Calculated properties

When N substituting for O (next to 2 Ge and 1 Si) in GeSiO4 [Cmmm] (under -1% of biaxial strain in the (001) plane ({001} on the underlying tetragonal axes), 3.12% N) is calculated with GGA-PBEsol, the lattice constant a is 6.001 Å, the lattice constant b is 6.067 Å, the lattice constant c is 2.808 Å, the mean distance from the doped site to its 3 nearest neighbours is 1.847 Å and the change in volume per atom is 0.209 %.
We ran GGA-PBE on PtAsCu6 [Fm-3m] and found that its lattice constant a is 7.487 Å.
When Li2IrReO6 [R3, No. 146] is calculated with GGA-PBEsol, the lattice constant a is 5.062 Å and the lattice constant c is 13.31 Å.
When ordered In0.5Ga0.5P0.75Sb0.25 [Cmm2, No. 35] is calculated with GGA-PBEsol, the lattice constant a is 8.175 Å, the lattice constant b is 8.248 Å and the lattice constant c is 5.856 Å.